With GGA-PBEsol, we obtain for the band of the Si-H stretch of SiH2 bonded to N and O (2 modes per cell) at the reacting site after the step O-SiMe3* + SiH2(NEt2)2 → O-SiH2(NEt2)* + SiMe3(NEt2) (earlier: SiMe3(NMe2) binds at O-H and loses NMe2 as HNMe2) on hydroxylated (101) face of α-cristobalite SiO₂ with 4.9 OH nm⁻² present as single silanols (lateral cell size 1.6 nm²) (remark: such values missed their lab check in r2SCAN+rVV10; the product may have lower forms) a harmonic wavenumber (intensity-weighted mean) of 2158 cm-1.